DFT results

crystal, system, functional, remark, result
β-Si3N4(10-10) with 4.5 NH2 and 4.5 NH per nm², "etch step (*N)3Si(NH2) + HF(g) + NH3(g) → (*N)3SiF + NH3(g) + NH3(g) (HF replacing NH2, with NH3 as the proton's relay), 1.32 nm² cell", rev-vdW-DF2//r²SCAN+rVV10, r2SCAN+rVV10 missed its lab check on barriers, "activation barrier (from an intermediate) 0.81 eV; E(TS) − E(separated reactants) -0.61 eV; E(TS) − E(adsorbed products) 1.01 eV; overall energy barrier (largest increase from any state to a subsequent one, including desorption) 0.81 eV"
"stepped silicon (001)-(2×1) surface, rebonded SB edge structure, all other surface sites capped by H", "reaction CH3* + H* → CH4(g) (recombinative desorption) at two neighbouring rebonded atoms at a step's foot (Si-CH3 and Si-H), 4.73 nm² surface cell", HSE06-D3(BJ)//r²SCAN+rVV10, "r2SCAN+rVV10 missed its lab check on barriers; a state with two lone dangling bonds may have a lower, spin-polarized form", activation energy barrier (Ea) 3.07 eV; reverse activation barrier measured from the adsorbed final state 1.12 eV
"Ge(111) capped by a monolayer of Cl, one on each topmost Ge", "etch step Cl2(g) → Cl (near the surface, with no covalent bond to it) + Cl (on its neighbour Ge), with the surface's Ge-Ge parted (the first reaction of Cl2 near the Ge-Ge back bond of (*Ge)3GeCl), 1.25 nm² surface cell", r²SCAN+rVV10, this method missed its lab check on barriers; another bond may react more easily; its electronic state is in doubt, activation barrier relative to the adsorbed state 1.54 eV; energy of the transition state relative to the isolated reactants 1.38 eV; activation energy of the reverse reaction 0.16 eV; highest overall barrier between any state and a later state on the energy profile 1.54 eV
hydroxylated (101) face of α-cristobalite (SiO2) bearing 4.9 Q³ silanols per nm², "etch step (*O)2TiF2 + H2O(g) → (*O)TiF2(OH) + *OH (H2O breaking the Ti-O back bond; once the site has reacted with 1 HF; Ti in place of the reacting Si atom; the site also has a dative bond to *OH), 1.63 nm² surface cell", RPBE//r²SCAN+rVV10, r2SCAN+rVV10 missed its lab check on barriers, activation barrier relative to the adsorbed reactants 0.92 eV; E(TS) − E(separated reactants) 0.82 eV; reverse barrier height 0.41 eV
"hydroxylated α-Al2O3(0001), with 5.1 terminal OH and 5.1 bridging OH per nm²", "reaction O-H* + HfCl4 → O-HfCl3* + HCl (first ligand exchange), 1.37 nm² supercell", rev-vdW-DF2//r²SCAN+rVV10, r2SCAN+rVV10 missed its lab check on barriers; a higher saddle may lie on the way; other bonds change too, energy barrier relative to the adsorbed reactants 1.45 eV; overall energy barrier including desorption (largest rise from any state to a subsequent one) 1.45 eV
"otherwise clean Si(001)-2×1, with its top two layers of Ge", "reaction Cl* + H* → HCl(g) (recombinative desorption) at neighbouring atoms of two dimers in one row (Ge-Cl and Ge-H), 2.36 nm² surface cell", r²SCAN+rVV10, "this method missed its lab check on barriers; a state with two lone dangling bonds may have a lower, spin-polarized form", activation energy barrier (Ea) 1.27 eV; overall energy barrier including desorption (largest rise from any state to a later one) 1.72 eV
TiN(100) (clean surface), "reaction EtOH → C2H5O* + H* (by C-H scission, on the surface's metal atoms; EtOH = ethanol), 1.16 nm² supercell", optB88-vdW//r²SCAN+rVV10, r2SCAN+rVV10 missed its lab check on barriers, activation energy from the adsorbed state 1.79 eV; apparent barrier (transition state vs. separated reactants) 0.93 eV
"hydroxylated monoclinic HfO2(001), with 7.6 bridging OH per nm²", "reaction O-H* + AlMe2(OiPr) → O-AlMe(OiPr)* + CH4 (first ligand exchange), 1.06 nm² supercell", r²SCAN+rVV10, this method missed its lab check on barriers, energy barrier relative to the adsorbed reactants 0.76 eV; ΔE‡ relative to separated reactants -2.14 eV; E(TS) − E(adsorbed products) 0.75 eV
"amorphous MoO3 with an OH density of 4.1 nm⁻², as a model of native Mo oxide", "reaction Ru(dmbd)(CO)3 → Ru(dmbd)(CO)2* + CO (Ru(dmbd)(CO)3 = tricarbonyl(2,3-dimethylbutadiene)ruthenium), 1.46 nm² supercell", rev-vdW-DF2//r²SCAN+rVV10, "r2SCAN+rVV10 missed its lab check on barriers; an approximate top, which may be no true saddle; an electron probably moves on adsorption; its electronic state is in doubt; one patch of a glass that a learned potential made", activation energy from the adsorbed state 1.07 eV